formula & space group & method & remark & top zone-centre optical mode [cm^-1] \\
\hline
Cd3SSeTe & Imm2, no. 44 & PET-OMAD-S (machine-learned potential) & without LO-TO splitting & 247 \\
ScInN2 & R-3m & PBE & without LO-TO splitting & 565 \\
Ga4P2AsSb & R3m & MACE-MPA-0 (machine-learned potential) & without LO-TO splitting & 353 \\
TaNb$_{3}$V$_{2}$C$_{6}$ & C2/m, No. 12 & SevenNet-0 (machine-learned potential) & without LO-TO splitting & 630 \\
InAlO$_{3}$ & R3c, No. 161 & PBEsol & without LO-TO splitting & 677 \\
ordered Mg$_{0.8}$Cd$_{0.2}$O & Immm, No. 71 & SevenNet-0 (machine-learned potential) & without LO-TO splitting & 583 \\
ordered W$_{0.5}$Mo$_{0.5}$Si$_{2}$ & C2/m, No. 12 & SevenNet-0 (machine-learned potential) & without LO-TO splitting & 343 \\
Zn3SSeTe & P3m1, no. 156 & PET-OMat-S (machine-learned potential) & without LO-TO splitting & 289 \\
ZrSnS$_{4}$ & P2/m, No. 10 & PET-OMat-S+D3(BJ) (machine-learned potential) & without LO-TO splitting & 333 \\
Sc4InN5 & I4/m & PET-OMAD-S (machine-learned potential) & without LO-TO splitting & 551 \\
ordered RuGe$_{0.5}$Si$_{0.5}$ & P2$_{1}$, No. 4 & PET-MAD-S 1.6+D3(BJ) (machine-learned potential) & without LO-TO splitting & 403 \\
MnHgTe$_{2}$ & R3m, No. 160 & PET-OMat-S (machine-learned potential) & not the ground state; without LO-TO splitting & 174 \\